First-principles data

crystal	case	functional	remark	result
SiH2 adsorbed on bare Ru(0001)	coverage 0.99 per nm², intact	r2SCAN+rVV10	partly dissociated, with a bond stretched by over 18%; at best metastable, as a reacted form is lower in r2SCAN+rVV10	net Bader charge on the adsorbate 0.32 e; work function change on adsorption -0.17 eV
CCHCHC* on Mo(321)	-	rev-vdW-DF2	-	net Bader charge on the adsorbate -2.04 e; work function change on adsorption (one adsorbate per 1.11 nm²) -0.18 eV; highest harmonic wavenumber of the adsorbate 3016 cm-1
Rh(cyclo[C(CH2)CHCHCHCH]) adspecies on the (211) surface of rhodium	-	rev-vdW-DF2	-	net Bader charge on the adsorbate -0.14 e; work function change on adsorption (one adsorbate per 1.07 nm²) -0.78 eV; highest harmonic wavenumber of the adsorbate 3108 cm-1